{"compound": "Mo(N(CH3)2)4 adsorbed on Mo(110) precovered with 4.6 O per nm²", "system": "1.75 nm² cell", "method": "rev-vdW-DF2", "shortest bond from adsorbate Mo to surface Mo [Å]": 2.72, "nearest surface Mo distance from adsorbate N [Å]": 2.19, "max. Mo-N bond length (adsorbate) [Å]": 2.16, "max. C-N bond length (adsorbate) [Å]": 1.48}
{"compound": "MoO2NBr bound to the (001) face of β-Mo2N terminated by both molybdenum and nitrogen", "method": "rev-vdW-DF2", "shortest bond from adsorbate Mo to surface Mo [Å]": 2.69, "nearest surface Mo distance from adsorbate Br [Å]": 2.60, "nearest surface Mo distance from adsorbate N [Å]": 1.93, "nearest surface Mo distance from adsorbate O [Å]": 1.89, "d(Mo–Br) in the adsorbate [Å]": 2.86, "d(Mo–N) in the adsorbate [Å]": 1.80}